DFT results

Calculations on PF3-precovered Ru(0001) (2.9 PF3 per nm²) with adsorbed H2 (1.02 nm² cell) with rev-vdW-DF2 yield a nearest-neighbour H_ads–Ru_surf distance of 1.74 Å and an internal H-H bond length of the adsorbate of 0.91 Å.
With DD-PBE0 on HSE06 geometries, we obtain for Cl on O's site next to Zr on Al's site in alpha-Al2O3 in R-3c (charge +1, spin 1/2, about C1 symmetry, nucleus: Zr with 5 O at 2.01 to 2.27 Å and 1 Cl at 2.39 Å, part of the defect and with the most spin) (remark: hardly checked against measurements for such a metal; much of the isotropic part may be the PAW potential's error; the isotropic part is numerically unsure by about 3 MHz; the orbital term is left out, and may be large; the isotropic part lacks core polarization) an a_iso(⁹¹Zr) of 150 MHz.
With HSE, we obtain for the point defect Pd_{i} in zinc blende ZnTe (remark: a lower state may be missing; spin-orbit coupling matters here, and is left out; less sure for a partly filled d or f shell; this method missed its lab check) a (+1/0) thermodynamic transition level above the valence band edge of 0.14 eV and a (+1/0) thermodynamic transition level below the conduction band edge of 2.19 eV.
Calculations on the point defect Se_{O} in cubic strontium titanium oxide in Pm-3m, No. 221 (in the growth that favours it most, with chemical potentials relative to the elements of 0 eV for Se and -2.54 eV for O) with r2SCAN with HSE06 band edges (remark: not checked against measurements) yield a defect formation energy ΔHD,q (q = +4, EF = EV) of -2.23 eV, a defect formation energy ΔHD,q (q = +3, EF = EV) of -0.47 eV, a defect formation energy ΔHD,q (q = +2, EF = EV) of 0.44 eV, a defect formation energy ΔHD,q (q = +1, EF = EV) of 2.32 eV, a defect formation energy ΔHD,q (q = 0, EF = EV) of 3.52 eV and a formation energy with the Fermi level at midgap of 3.52 eV.
Calculations on an In atom (bonded to 5 O; 3.73 Å from the defect) at an O vacancy holding one H (charge +1; as H on metal; the missing O was bonded to 1 In and 2 Ga; nearest metals Ga at 1.7 Å, Ga at 2.1 Å, In at 2.5 Å, Ga at 3.0 Å and Zn at 3.6 Å) in amorphous In-Ga-Zn oxide (In:Ga:Zn = 3:2:1) with r²SCAN (remark: not checked against measurements; a learned potential made the glass; without the cell's charged background, about 0.2 eV higher per unit of positive charge; with the core hole its sign may differ) yield an initial-state ΔBE(In 1s) vs. the In mean in the defect-free film of -0.08 eV and a change in the atom's initial-state In 1s binding energy on introducing the defect of -0.20 eV.
With HSE06 on r2SCAN geometries, we obtain for an O atom (bonded to 3 In and 1 Zn; 2.49 Å from the defect) at interstitial H (charge +1; as a hydroxyl; nearest metals Zn at 2.4 Å, In at 2.5 Å, Zn at 2.7 Å, In at 2.7 Å and Ga at 3.0 Å) in amorphous In-Ga-Zn oxide (In:Ga:Zn = 2:1:3) (remark: such values missed their lab check; a learned potential made the glass; includes a lasting rearrangement of the glass) a ¹⁷O C_Q of 2.89 MHz.
Calculations on interstitial O in amorphous In-Ga-Zn oxide (In:Ga:Zn = 5:1:3) (mean over sites) with HSE (remark: a learned potential made the glass; not checked against measurements; it may sooner change its charge at most sites; a lower hop is often missed) yield a lowest single-hop barrier (charge -2, the spare oxide ion moves on) of 0.99 eV and a lowest single-hop barrier (charge 0, the O-O bond passes to another pair of O) of 1.44 eV.
Calculations on a bilayer of GaSe-type Ga2SSe (Se-Ga-Ga-S from the bottom) on GaS in AbbA CbbC stacking (sites lettered from the bottom, anions in capitals, strained to a common lattice) with HSE06 on r2SCAN+rVV10 geometries (remark: not checked against measurements) yield a calculated band gap Eg of 2.7 eV.
Calculations on a surface N atom (bonded to 2 H and 2 Si; donating 2 H bonds to O; 1.3 Å below the adsorbate-free surface's top heavy atom) beside intact adsorbed AlCl3 on β-Si3N4(0001) with 6.0 OH and 6.0 NH per nm² (coverage 0.67 per nm²) with PBEsol ΔSCF on r2SCAN+rVV10 geometries (remark: its lab check passed, but had no case like this; the surface is metastable, as it has a lower form; a bond of the surface opens) yield an EB(N 1s) (adsorbate-free surface E_vac = 0, calibrated to one experimental line) of 405.50 eV and a N 1s binding energy shift relative to the substrate peak of 2.59 eV.
Calculations on the Ru-Ti complex formed by replacing two Cu atoms with one Ru and one Ti in copper in Fm-3m, No. 225 (108-site supercell, 3.61 Å apart, on lattice sites 3.57 Å apart, sharing 4 host neighbours) with RPBE on rescaled r2SCAN geometries (remark: the same calculation in r2SCAN missed its lab check on indium's pairs in Cu and Ag; the interaction reaches far, so further shells and periodic images may matter) yield a binding energy (positive for attraction) of 0.103 eV.
Calculations on CH3 adsorbed on Al/Ni-terminated NiAl(110) precovered with 22.4 Ni per nm² (0.94 nm² cell) with rev-vdW-DF2 (remark: this method missed its lab check on clean surfaces; the surface itself rearranges; the program warned about an electronic state; the layer rearranges into a lower form than its reference) yield an adsorption energy ΔE_ads (exothermic negative) of -2.30 eV and a weakening of adsorption relative to the clean surface (positive if weaker) of -0.62 eV.
Calculations on inward migration of nitrogen at the Al/Ru-terminated (110) surface of RuAl (1.3 N atoms/nm², from its most stable site up to 2.15 Å deep to that 2.15 to 4.3 Å deep) with RPBE + harmonic transition-state theory on rescaled rev-vdW-DF2 geometries and vibrations (remark: not checked against measurements) yield a log₁₀ rate constant (s⁻¹) at 200 °C of -0.5, a log₁₀ rate constant (s⁻¹) at 300 °C of 1.9 and a log₁₀ rate constant (s⁻¹) at 400 °C of 3.6.
With HSE06 on r2SCAN geometries, we obtain for a Ga atom (bonded to 4 O; 3.43 Å from the defect) at an O vacancy (charge 0; the missing O was bonded to 3 Ga; nearest metals Ga at 1.5 Å, Ga at 1.6 Å, Ga at 2.4 Å, In at 3.4 Å and Ga at 3.4 Å) in amorphous In-Ga oxide (In:Ga = 1:1) (remark: such values missed their lab check; a learned potential made the glass) a ⁷¹Ga NMR quadrupolar coupling parameter C_Q of 15.2 MHz.
With r2SCAN+rVV10, we obtain for the reaction O-SiH2(NHtBu)* + NH3 → O-SiH(NH2)(NHtBu)* + H2 (co-reactant's ligand exchange; following O-H* + SiH2(NHtBu)2 → O-SiH2(NHtBu)* + tBuNH2; the grafted Si is bonded to one O of the surface) on α-cristobalite SiO2(101) surface with 4.9 single silanol groups/nm² (1.63 nm² cell) a saddle-point distance R(Si···N) of the bond formed in the reaction of 1.87 Å, a saddle-point distance R(H···O) of the bond formed in the reaction of 1.52 Å, a H–H separation in the transition state (bond formed in the reaction) of 0.87 Å, a saddle-point distance R(N···H) of the bond broken in the reaction of 1.08 Å, a saddle-point distance R(O···H) of the bond broken in the reaction of 1.38 Å and a saddle-point distance R(Si···H) of the bond broken in the reaction of 1.82 Å.
Calculations on an O atom (neighbours Ga at 1.86 Å (which has 4 O), Ga at 1.92 Å (5 O), In at 2.12 Å (5 O); 3.59 Å from the defect) at an O vacancy (charge 0; the missing O was bonded to 1 In and 2 Ga; nearest metals Ga at 1.5 Å, In at 1.8 Å, Ga at 2.3 Å, Ga at 3.2 Å and Ga at 3.4 Å) in amorphous oxide of In and Ga in the atomic ratio 1:5 with r2SCAN with half a core hole (remark: such values missed their lab check; a learned potential made the glass) yield an E_onset(with defect) − E_onset(without defect) for the same atom's O K-edge absorption of -0.31 eV and an E_centroid(with defect) − E_centroid(without defect) for the same atom's O K-edge absorption of 0.30 eV.
With PBEsol on r2SCAN geometries, we obtain for the recoil ejection of H from the surface of H-terminated Si0.5Ge0.5(100)-(2×1) (one H per dimer atom) after addition of 3.3 HCl per nm² (kick along the outward normal to the H atom, which has 1 H-Ge bond to the surface and lies 2.10 Å below the highest atom, 1.22 nm² cell at 0 K) (remark: not checked against measurements) an energy required to fully detach neutral H without re-optimisation of any atomic positions of 3.18 eV.
With r2SCAN on r2SCAN+rVV10 geometries, we obtain for an F atom (bonded to C; F-C 1.36 Å; one of 2 alike) of intact adsorbed hexafluorobutadiene on pristine GaN(10-10) (coverage 1.01 per nm²) a net Bader charge of the fluorine atom in the ground state of -0.65 e, a Bader atomic charge q(F) in the core-hole final state, hole charge counted of 0.06 e and a change in adsorbate Bader electron population from the ground state to the core-hole state (overestimates electron transfer) of 0.45.
Calculations on a shorted capacitor of polar (Pca21) Hf0.5Zr0.5O2 (001) between Si-ended CoSi2(001) electrodes (8 cation planes thick, ordered alloy, fluorite-type CoSi2 strained to fit the film, abrupt single-domain model, polarization counted from cubic fluorite, with 1/2 O removed and 1/2 F added for each outermost cation at its top interface) with LDA on r2SCAN+rVV10 geometries (remark: not checked against measurements; the electrode is strained by up to 5.1%) yield a ΦBn(P↑) − ΦBn(P↓), averaged over both interfaces of 0.34 eV and an energy per unit area for upward polarization relative to downward of -0.11 J/m².
Calculations on an O vacancy with added H and F near the a-Al2O3/a-SiO2 interface (1.2 Å into the amorphous Al2O3 from interface 1) with HSE (remark: one site in one model; includes a wider rearrangement of the stack; not checked against measurements) yield a binding energy of H and F relative to the free atoms (positive = bound), charge 0 in initial and final configurations of 10.17 eV and an energy to remove one H and one F atom to the free-atom limit, Fermi level at the bottom of the a-Al2O3 conduction band of 10.17 eV.
Calculations on the point defect Be_{Si} in 3C-carborundum in F-43m, No. 216 (3C polytype, charge -1, spin 1/2, about C3v symmetry, nucleus: Si with 4 C at 1.88 to 1.89 Å, 3.47 Å from the atom with the most spin, mean of 3 alike) with r2SCAN on HSE06 geometries yield a Voronoi atomic spin population ρ of -0.001 electrons.
With r2SCAN+rVV10, we obtain for the band of the umbrella of CH3 bonded to N (6 modes per cell) at the reacting site after the step O-H* + Hf(NMe2)4 → O-Hf(NMe2)3* + HNMe2 on AlN(10-10) passivated with one OH group on every outermost Al and one H atom on every outermost N (0.9 nm² cell) (remark: noisy force constants; the product may have lower forms) a harmonic frequency ω of the band's lowest-frequency mode of 1413 cm-1 and an ω_harm (highest mode of the band) of 1452 cm-1.
Calculations on an intermediate of the gas-phase protolysis SiH(N(CH3)2)3 + HI → SiHI(N(CH3)2)2 + HN(CH3)2 (singlet, whose only reacting bonds are the old Si-N and the new H-N) with r2SCAN-D4//ωB97X-D3(BJ) (remark: not checked against measurements) yield an enthalpy at 298 K with respect to the infinitely separated reactants of -67.3 kJ mol⁻¹.
With r²SCAN, we obtain for an O atom (bonded to 2 In and 1 Zn; 2.92 Å from the defect) at an O vacancy holding one H (charge +1; as H on metal; the missing O was bonded to 2 In and 2 Zn; nearest metals Zn at 1.9 Å, In at 2.1 Å, In at 2.2 Å, Zn at 2.3 Å and Zn at 3.0 Å) in amorphous oxide of In and Zn in the atomic ratio 1:1 (remark: such values missed their lab check; a learned potential made the glass) a ¹⁷O C_Q of 4.06 MHz and an EFG asymmetry parameter η of 0.14.
With r2SCAN with HSE06 band edges, we obtain for the point defect Mo_{Zn} in ordered Mg0.5Zn0.5O in Pmc2_1, No. 26 (an ordered alloy) (remark: a further charge may be stable) a highest thermodynamically stable charge state of 4 e and a lowest stable charge state of 1 e.
Calculations on Al(CH3) adsorbed on the Cl-precovered (4.0 nm⁻²), Al/Rh-terminated RhAl(110) surface (1.01 nm² cell) with RPBE//rev-vdW-DF2 (remark: the same calculation in rev-vdW-DF2 missed its lab check on clean surfaces) yield a formation energy relative to Al(s), CH4(g) and H2(g) of -0.61 eV and a weakening of adsorption relative to the clean surface (positive if weaker) of 0.03 eV.
Calculations on an O atom (bonded to 2 Ga and 1 Zn; 2.90 Å from the defect) at an O vacancy (charge +2; the missing O was bonded to 2 Ga and 1 Zn; nearest metals Zn at 2.5 Å, Ga at 2.9 Å, Ga at 2.9 Å, Zn at 2.9 Å and Ga at 3.1 Å) in amorphous oxide of Ga and Zn in the atomic ratio 1:1 with LAK on r2SCAN geometries (remark: such values missed their lab check; a learned potential made the glass; includes a lasting rearrangement of the glass) yield a ¹⁷O C_Q of 4.32 MHz.
Calculations on the aqueous cleavage of the Si-N bond of SiCl(OH)2-NHSiH3 (a cluster model of nitride with leftover Cl) by HF2⁻ with NH4⁺ (3 further explicit waters, etchant at 1 mol/L, its parts already together, associative path) with PBE0-D3(BJ)/SMD//B3LYP-D4 (remark: this method missed its lab check; ωB97M-V's Si-N barriers are far below those from measured etch rates) yield an activation free energy at 25 °C (largest rise from the reactants or any earlier minimum) of 44.0 kJ mol⁻¹ and a log10 of the per-bond transition state theory rate in s⁻¹ at 25 °C with 1 M preformed etchant complex of 5.1.
With ωB97M-V/SMD//B3LYP-D4, we obtain for the second intermediate in the aqueous cleavage of the B-O bond of BF2-OSi(OH)3 (a cluster model of borosilicate glass) by two HF (3 further explicit waters, etchant at 1 mol/L, its parts already together, associative path; at this point: adduct) a Wiberg index of the scissile B–O bond to the leaving group of 0.60, a central B atomic charge (IAO) of 1.10 e and an intrinsic atomic orbital (IAO) charge of the departing oxygen of -0.76 e.
With LAK on r2SCAN geometries, we obtain for InGaZnO4 (R3m) doped with tin to 4.9×10²⁰ atoms/cm³ (4% of the zinc sites) (crystal with Ga and Zn in separate layers, periodic array of neutral dopants, at the undoped r2SCAN lattice, no spin-orbit coupling) (remark: the same calculation in HSE06 missed its lab check; the mass is rough, as the band is strongly mixed) an optical effective mass of the conduction electrons of 0.364 mₑ and a bare plasma energy of 1.93 eV.
Calculations on a B atom (in BCl; bonded to Cl, and to 2 O of the surface) of the adsorbed product of the step O-H* + O-BCl2* → (O)2BCl* + HCl (earlier: BCl3 binds at O-H and loses Cl as HCl) on amorphous InGaZnO4 surface with OH at an areal density of 6.9 nm⁻² (coverage 0.86 per nm²) with PBEsol ΔSCF on r2SCAN+rVV10 geometries (remark: its lab check passed, but had no case like this; one small patch, and a learned potential made the glass; the surface is metastable, as it has a lower form; the product may have lower forms) yield an EB(B 1s) (adsorbate-free surface E_vac = 0, calibrated to one experimental line) of 196.68 eV.
With HSE, we obtain for the Al_{Y}–Al_{Y} complex in C-type yttrium(III) oxide (charge +1, spin 1/2, on the Y site with 6 O at a mean 2.28 Å and the Y site with 6 O at a mean 2.28 Å, about C1 symmetry, nucleus: Y with 6 O at 2.21 to 2.50 Å, 2.5 Å from the atom with the most spin, mean of 2 alike) (remark: a lower, rearranged state exists; the isotropic part lacks core polarization) a ⁸⁹Y principal hyperfine coupling constant (smallest in magnitude) of 4.38 MHz, an intermediate-magnitude principal value of the ⁸⁹Y hyperfine tensor of 4.45 MHz and an yttrium-89 principal hyperfine coupling of greatest magnitude of 4.97 MHz.
Calculations on an O atom (bonded to 3 In and 1 Ga at 1.88 to 2.43 Å) in amorphous In-Ga oxide (In:Ga = 1:2) (defect-free, quenched sample 4) with r²SCAN (remark: such values missed their lab check; a learned potential made the glass) yield a ¹⁷O C_Q of -2.98 MHz and an EFG asymmetry parameter η of 0.68.